First-principles data

[r2SCAN molecular dynamics] AlN(0001) with θ(F) = 3/4 ML, 1 ML being one per top Al, recoil ejection of Al from the surface, kick along the outward normal to the Al atom, which has 3 Al-N and 2 Al-F bonds to the surface and lies 1.69 Å below the highest atom, 1.00 nm² cell at 0 K, one trajectory after a recoil of 18.23 eV: rise of the Al (at 4.78 fs) = 0.54 Å, rise of the Al (at 9.96 fs) = 1.07 Å, rise of the Al (at 14.83 fs) = 1.52 Å, rise of the Al (at 21.13 fs) = 2.06 Å, rise of the Al (at 26.78 fs) = 2.50 Å, rise of the Al (at 34.02 fs) = 3.04 Å